Q: What does r2SCAN+rVV10 give for rhombohedral BaCoF6 [R-3m]?
A: The energy of formation is -2.85 eV/atom.